When a substitutional Ni impurity at the Zn site (NiZn) (site 1 of 3) in InZn₄Pt₃Sr₂ (space group C222) (1 out of 12) is calculated with BEEF-vdW, the energy of substitution is 0.97 eV. When a substitutional Mo impurity at the W site (MoW) (next to 6 S) in W₃NbS₆Se₂ (space group Imm2) (1 out of 6) is calculated with PET-OMat-S (machine-learned potential) (remark: doubtful: it includes the strain energy of another functional's geometry), the energy of substitution is -0.12 eV.